formula & space group & system & method & remark & hole mass (harmonic mean over directions) [m_e] \\
\hline
WMoS4 & Pc & isolated sheet, 2 layers & DFT-LDA & - & 1.321 \\
double perovskite MgLa2ZrO6 & - & - & r2SCAN meta-GGA & doubtful & 1.849 \\
LiZr2N3 & P-3m1 & - & GGA-PBEsol & doubtful: it relaxed to a cell whose proportions differ from the given one's by over 8% & 0.765 \\
BeTl2SiTe4 & I-42m & - & MS0 & - & 0.500 \\